First-principles data

formula & space group & system & theory & remark & principal component of A(¹⁷O) with the smallest absolute value [MHz] & intermediate-magnitude principal value of the ¹⁷O hyperfine tensor [MHz] & ¹⁷O HFC principal value Aii (greatest in magnitude) [MHz] & core-polarisation term of the isotropic ¹⁷O HFCC [MHz] \\
\hline
beta-Ga2O3 & C2/m & S on O's site next to S on O's site, charge +1, spin 1/2, on the O site with 3 Ga at a mean 1.91 Å and the O site with 3 Ga at a mean 1.91 Å, about Ci symmetry, nucleus: O with 3 Ga at 1.84 to 1.93 Å, 3.15 Å from the atom with the most spin, mean of 2 alike & HSE06 hybrid DFT & this charge is never the stable one & -18.2 & -18.3 & -31.2 & 3.15 \\